Calculated properties

With revTPSS, we obtain for a 2D sheet of W$_{3}$MoS$_{7}$Te (under an in-plane biaxial strain of +2.4%) an electron band mass of 0.32 m0.
With r2SCAN, we obtain for SnS$_{2}$ (I$\bar{4}$2d, tetragonal) a computed bandgap energy of 2.2 eV. In experiments on SnS2 (P-3m1), the band gap is 2.22 eV (single crystal, n-type, grown by chlorine vapor transport).
With rigid-ion Morse (force field), we obtain for BaSrZr$_{2}$O$_{6}$ (Pmm2, orthorhombic) (remark: doubtful) a Voigt–Reuss–Hill shear modulus of 101.7 GPa, an isotropic Young's modulus in the Voigt–Reuss–Hill (VRH) scheme of 256.9 GPa, a ν$_{H}$ of 0.263, a v$_{L}$ (polycrystal) of 7.429 km s⁻¹, a shear sound speed (polycrystalline) of 4.212 km s⁻¹ and a θ$_{D}$ from the mean sound velocity of 570.7 K.
Calculations on MnGa$_{4}$ (Im$\bar{3}$m, cubic) (-1.2% isotropic strain within the (001) plane) with r2SCAN (remark: doubtful) yield a near-Fermi-level density of states (DOS, window half-width ≈ 0.4 eV) of 0.237 states/eV per atom and a strain energy per atom of 3.068 meV per atom.
With r2SCAN+rVV10, we obtain for Al5BN6 (P3m1) (at 2.5 GPa) an electron band mass of 0.37 m0.
Calculations on PtPdCo2Ge4 (Pm) with PBEsol (remark: doubtful: it includes the strain energy of another functional's geometry) yield a formation enthalpy of -0.4 eV/atom.
Calculations on MgZn3O4 (Cc) (-2% biaxial strain in the (001) plane) with r2SCAN yield a longest O bond length in the first coordination shell of 1.986 Å and an ε$_{⊥}$ (normal to the (001) plane) of 2.224 %.
With PBEsol, we obtain for Sb$_{3}$Al$_{3}$N$_{2}$As$_{4}$ (P3m1, trigonal) a mass density of 4.799 g/cm³, an average nearest-neighbor distance of 2.329 Å, a unit-cell parameter a of 3.587 Å, a lattice constant c of 24.02 Å and a mean first-shell distance ⟨R⟩ for the Sb site of 2.610 Å.
Calculations on BaMnSO$_{2}$ (P4/mmm, tetragonal) (at the lattice parameters of SrMnSO$_{2}$) with LDA yield an average nearest-neighbor distance of 2.146 Å and an avg. NN distance at the Ba site (12 neighbors) of 2.883 Å.
Calculations on CoAl7 (Pmmm) with LDA yield a volume per atom of 14 Å³ per atom.
Calculations on Pt$_{3}$NiGe$_{2}$Si$_{2}$ (Pm, monoclinic) with SevenNet-0 (machine-learned potential) (remark: without LO-TO splitting) yield a highest optical phonon frequency at Γ of 356 1/cm.
Calculations on K$_{4}$Sb$_{2}$O$_{5}$ (Amm2, orthorhombic) (-1.2% uniaxial strain parallel to [001]) with PBE yield a volume per atom of 21 Å³ per atom.
With PBE+D3(BJ), we obtain for GaSbSeTe$_{2}$ (C2/m, monoclinic) a formation enthalpy of -0.2 eV/atom.
With r2SCAN, we obtain for Cs2NaInCl6 (P4/mmm) (at 8 GPa) (remark: doubtful) a direction-averaged hole mass m$_{h}$ (harmonic mean) of 1.744 m0.
With CHGNet 0.3.0 (machine-learned potential), we obtain for t-ZrO$_{2}$ (+2% uniaxial strain parallel to [001]) a strain energy per atom of 2.465 meV per atom and a σ (uniaxial, tension positive) of 3.902 GPa.
Calculations on Ca$_{3}$Mn$_{2}$Zn$_{2}$P$_{4}$ (C2/m, monoclinic) with PBE yield a unit-cell parameter a of 6.990 Å, a unit cell dimension b of 4.066 Å, a lattice constant c of 15.37 Å and a ∠(a, c) of the conventional cell of 90.10 °.
With PBE, we obtain for Y$_{2}$CoZn$_{4}$Pb$_{4}$ (Pmm2, orthorhombic) a unit-cell parameter a of 4.438 Å, a unit cell dimension b of 4.552 Å, a lattice constant c of 12.20 Å, a mass density of 8.942 g/cm³ and an average nearest-neighbor distance of 2.890 Å.
With optB88-vdW, we obtain for MgZnO$_{2}$ (P3m1, trigonal) a volume per atom of 12 Å³ per atom.
Calculations on HgO2 (Pa-3) with PBEsol yield a near-Fermi-level density of states (DOS, window half-width ≈ 0.4 eV) of 0.278 states/eV per atom.
With r2SCAN, we obtain for In3SbP2 (I-4m2) (-1.5% biaxial strain in the (110) plane, other dimensions held) a wavenumber of the lowest-lying optical phonon at the Brillouin zone centre (negative if imaginary) of 42.33 1/cm.
Calculations on a 2D sheet of Y$_{2}$Ge$_{2}$S$_{5}$ with r2SCAN yield a valence band maximum below the vacuum level of 6.9 eV.
With PBE, we obtain for TiCr$_{2}$Ge$_{6}$ (C222, orthorhombic) (-3% isotropic strain within the (001) plane) a largest single-site spin moment (m$_{max}$) of 0.988 μB, a strain energy per atom of 25.27 meV per atom and a direction-averaged in-plane stress σ$_{ip}$ (positive for tension) of -9.473 GPa.
Calculations on KNbO3 (Amm2) with PBEsol yield a computed minimum vertical band gap of 2.753 eV.
Calculations on HgAsNI2 (Amm2) (at 6 GPa) with r2SCAN yield a computed minimum vertical band gap of 1.102 eV.